Calculated properties

crystal & space group & theory & result \\
\hline
ScCaNaBr$_6$ & P$\bar{3}$1c, no. 163 & r²SCAN+rVV10 & number of electrons in occupied 3d states per Sc atom 1.5; number of electrons in occupied 4p states per Br atom 5.6; occupied Br 4p band center relative to the valence band maximum -1.42 eV \\
AgAu9Sn2 & P-1 & r2SCAN meta-GGA & average volume of silver atoms by Bader partitioning 17.4 Å^3; average volume of gold atoms by Bader partitioning 20.7 Å^3; average volume of tin atoms by Bader partitioning 21.1 Å^3 \\